Calculated properties

aqueous etch step in which water breaks the Si-H bond of SiGe (modeled as the cluster Si(GeH3)(SiH3)(OH)-H), in neat water with 3 additional explicit waters, direct route without adduct formation | B3LYP-D4/C-PCM (remark: this method missed its lab check) | G(top) − G(bottom) at 25 °C for the two points that set the ωB97M-V barrier 115.8 kJ mol⁻¹
the aqueous conversion of [MoO2(H2PO4)2(H2O)2] (distorted octahedral, singlet, ligand bound by 2 phosphoryl O, protonated at phosphoryl O ×4) to [MoO2(H2PO4)(H3PO4)(OH)(H2O)] (octahedral, singlet, ligand bound by 2 phosphoryl O, protonated at phosphoryl O ×5), balanced by liquid water; ligand, in any protonation state: phosphate | LC-ωPBE-D3(BJ)/SMD//B3LYP-D4 with no outer waters (remark: not checked against measurements) | ΔG⦵ at 25 °C -10.3 kJ mol⁻¹
clean Ru(0001) surface, I atom (bonded to 3 Ru of the surface) of reacted EtI (split into C2H5 (on Ru) and I (on Ru)), surface coverage 0.99 nm⁻² | r2SCAN ΔSCF on r2SCAN+rVV10 geometries (remark: not checked against measurements; other products may be lower) | core-level I 3d5/2 binding-energy shift (relative to I bonded to C in gaseous EtI, after adding the adsorbate-free surface's work function) -1.31 eV | initial-state part of the I 3d5/2 shift (relative to I bonded to C in gaseous EtI, after adding the adsorbate-free surface's work function) 1.94 eV | final-state (screening) part of the I 3d5/2 shift (relative to I bonded to C in gaseous EtI, after adding the adsorbate-free surface's work function) -3.25 eV
N on O's site in amorphous InGaZnO4 (cooled at 3 K/ps), at an O site originally bonded to Zn at 1.97 Å, In at 2.10 Å, In at 2.27 Å, In at 2.45 Å | HISS (remark: a learned potential made the glass; not checked against measurements, and a related check on crystals missed; one site in one model) | energy of the oxygen vacancy filling reaction with half a molecule of N2 (defect charge 0 unfilled and -1 filled, Fermi level at the conduction band minimum, negative if favoured) -0.26 eV | energy of the oxygen vacancy filling reaction with half a molecule of N2 (defect charge +2 unfilled and -1 filled, Fermi level at the conduction band minimum, negative if favoured) -0.75 eV
adlayer of hfac on Cu(111), 1.41 nm² cell, hfac: hexafluoroacetylacetonate | optB88-vdW//rev-vdW-DF2 (remark: not checked against measurements; lies above a mixture of thinner and denser layers in rev-vdW-DF2) | mean formation energy per adsorbate at 1.4 per nm², referenced to H2O(g), CH4(g), HF(g) and H2(g) 8.78 eV
wurtzite aluminum nitride, Au on the Al site (AuAl), q = -2, defect density 1×10²⁰ cm⁻³, without phonon-carrier scattering, orientational average | PBEsol (partly with r2SCAN force constants) + T-matrix and Boltzmann transport (remark: the same calculation in r2SCAN missed its lab check on dopants that give free carriers; the defect's scattering is probably a little low; may not be converged in the phonon mesh; from a small supercell, whose images affect the defect strongly; rough, as an atom is too loosely held to be harmonic) | κ_lat at 300 K with the defect modeled as a pure force-constant perturbation 133 W m⁻¹ K⁻¹
amorphous Al2O3 with 7.2 F/nm², reaction AlI3* → Al vacancy + AlI3(g) at a top Al atom (originally bonded to 2 O and 2 F), 1.11 nm² supercell | rev-vdW-DF2//r2SCAN+rVV10 (remark: not checked against measurements; a state may be metastable; one patch of a glass that a learned potential made; the surface is metastable, as it has a lower form) | ΔE_des of the etch product 1.64 eV
OH- and NH-terminated β-Si3N4(0001) (6.0 OH/nm², 6.0 NH/nm²), reaction O-H* + Mo(cht)(CO)3 → O-Mo(CO)3(cht·H)* (Mo(cht)(CO)3 = tricarbonyl(cycloheptatriene)molybdenum), surface cell area 1.50 nm² | rev-vdW-DF2//r2SCAN+rVV10 (remark: r2SCAN+rVV10 missed its lab check on barriers; the slab has a lower form) | activation energy from the adsorbed state 1.29 eV | apparent barrier (transition state vs. separated reactants) 0.64 eV
Ru2Si (Pnma), native Si interstitial (Si_i), Si-Ru dumbbell on the Ru site, approximately along ⟨001⟩ | PBEsol + dilute-defect thermodynamics with r2SCAN vibrations (remark: not checked against measurements) | log10 of the equilibrium defect concentration per lattice site at 400 °C in the stoichiometric crystal -21.6 | log₁₀ of the thermal-equilibrium defect concentration per lattice site at 400 °C for an 0.2 at.% Ru excess -24.7 | log₁₀ of the thermal-equilibrium defect concentration per lattice site at 400 °C for an 0.2 at.% Si excess -18.5
otherwise clean Ge (001)-2×1 surface with −1.5% in-plane lattice strain, reaction Cl* + H* → HCl(g) (recombinative desorption) at neighbouring atoms of two dimers in one row (Ge-Cl and Ge-H), 2.48 nm² supercell | rev-vdW-DF2//r2SCAN+rVV10 (remark: r2SCAN+rVV10 missed its lab check on barriers) | barrier height 1.11 eV | ΔE‡_rev (adsorbed products) 0.02 eV | maximum uphill energy along the full pathway through desorption, from any state to any later one 1.42 eV
Sc/V co-substituted ZrO2 (monoclinic, P21/c) with cation fractions of 3.12% and 3.12%, respectively, cell and ions relaxed to zero stress, single Zr30ScVO64 SQS cell | r2SCAN+rVV10 (remark: not checked against measurements) | calculated band gap Eg (counting any defect levels) 2.06 eV
free pair of neutral hydrogen and mercury atoms, lowest state identified, spin-unrestricted SCF | scalar-relativistic r2SCAN | number of excess majority-spin electrons at a distance of 1.3 Å 1 | number of excess majority-spin electrons at a distance of 1.4 Å 1 | number of excess majority-spin electrons at a distance of 1.5 Å 1 | number of excess majority-spin electrons at a distance of 1.6 Å 1